First-principles data

At the r2SCAN level, the Fe₄CoPt₃(1 0 0) surface (space group I4/mmm) (slab thickness = 5.6 Å) shows a mean NN distance of 2.529 Å, a film thickness t from the outermost nuclear positions of 4.234 Å and a min. internuclear distance of 2.473 Å.
At the r²SCAN+D3(BJ) level, a neutral Li vacancy in LiLa2MoO6 (space group P21/c) (40-atom cell, from the pure elements) (remark: doubtful: it includes the strain energy of another functional's geometry) shows a ΔE_f of 2.88 eV.